DFT results

Within rVV10, a sheet of LaAuSTe (R-3m) (2 layers) is found to have a work function of 5.05 eV. Within r2SCAN+SOC, substitutional Sb on the Ge site (next to 3 Ge and 1 Sn) in ordered Sn0.6Ge0.4 (Cm) (1 out of 12) is found to have a density of states within about 0.4 eV of the Fermi level of 0.129 states/eV per atom. Zr substituting for Mo in A15 Mo3Sn (Pm-3n) (1 in 24) was studied in DFT-PBEsol, where its density of states within about 0.4 eV of the Fermi level equals 0.560 states/eV per atom. A (11-20)-oriented surface of palladium platinum germanide PdPtGe (P3m1) (6.1 Å thick film) was studied in DFT-HSE06, where its density of states within about 0.2 eV of the Fermi level equals 0.338 states/eV per atom. The (100) surface of Cs2RuO2Cl4 (I4/mmm) (14.5 Å film) was studied in DFT-HSE06, where its mean distance to the nearest neighbour equals 2.368 Å, its distance between the film's outermost nuclei equals 14.19 Å and its shortest distance between two atoms equals 1.690 Å. Within HISS, a neutral vacancy on the P sublattice in a sheet of CaPS3 (40-atom simulation cell) (remark: doubtful) is found to have a calculated widest gap near the Fermi level of 1.730 eV. Within r2SCAN+D3(BJ)-ATM, the (11-20) surface of InGa4PAs4 (R3m) (4.0 Å film) is found to have an ionization potential of 5.53 eV. The (001) surface of RhPt2 (I41/amd) (17.4 Å film) was studied in DFT-HSE06, where its work function equals 5.55 eV. intermetallic Sr2Ag5Zn5 (Pmmm) was studied in DFT-r2SCAN, where its lattice constant a equals 4.476 Å, its lattice constant b equals 5.448 Å and its lattice constant c equals 9.792 Å. Within TASK, a neutral Li interstitial in TiHf2NbO8 (Cmmm) (24-atom cell) is found to have a net spin moment of the cell of 3 μB and a largest spin moment on one atom of 0.893 μB. Within vdW-DF2, CsMnVCl6 (P312) is found to have a density of states within about 0.4 eV of the Fermi level of 0.478 states/eV per atom, a spin polarisation near the Fermi level of 100 % and a largest spin moment on one atom of 4.424 μB. Within DFT-HSE06, the (100) CHf2NZr2 surface (Cmmm) (15.1 Å thick film) is found to have a calculated band gap of 0.00 eV. Within r2SCAN+SOC, the (110) intermetallic Ti5Rh4Pt surface (P4/mmm) (4.1 Å thick film) is found to have a density of states within about 0.2 eV of the Fermi level of 0.990 states/eV per atom. Within DFT-PBEsol, the (110) surface of HfRhCuZn (F-43m) (10.9 Å film) is found to have a surface energy of 1.78 J/m². Substitutional Zr on the La site (9-fold site) in intermetallic La4NiGa3 (Pmm2) (1 out of 16) was studied in r2SCAN+SOC, where its density of states within about 0.4 eV of the Fermi level equals 0.881 states/eV per atom. The (110) surface of monoclinic HfO2 (P21/c) (7.2 Å film) was studied in HSE12, where its ionization potential equals 7.35 eV. the (100) stannite Ag2CdGeSe4 surface (I-42m) (14.7 Å thick film) was studied in DFT-r2SCAN, where its surface energy equals 0.54 J/m². Within DFT-HSE06, I substituting for As (6-fold site) in BaAs2O6 (C2/c) (1 in 8) is found to have a calculated widest gap near the Fermi level of 3.977 eV and a calculated gap between filled and empty levels of 3.977 eV. The (10-11) surface of Nb2Mo3 (R-3m) (11.2 Å film) was studied in DFT-r2SCAN, where its calculated band gap equals 0.00 eV. GaIn2P2Sb (I-4m2) was studied in r2SCAN+rVV10, where its energy of formation equals -0.26 eV per atom. The (010) surface of TiNbAl6 (C2/m) (5.7 Å film) was studied in DFT-PBEsol, where its work function equals 4.42 eV. Substitutional Sb on the Bi site in intermetallic Pt5GaBi (P4/mmm) (1 out of 4) was studied in DFT-r2SCAN, where its substitution energy equals -0.87 eV. Within DFT-PBEsol, a neutral vacancy on the Ba sublattice (14-fold site) in intermetallic Ba3Al5 (P63/mmc) (32-atom simulation cell, Al-rich chemical potentials) is found to have a defect formation energy of 1.62 eV. the (0001) intermetallic Sc4Pd2Al surface (R-3m) (7.3 Å thick film) was studied in DFT-r2SCAN, where its work function equals 2.70 eV.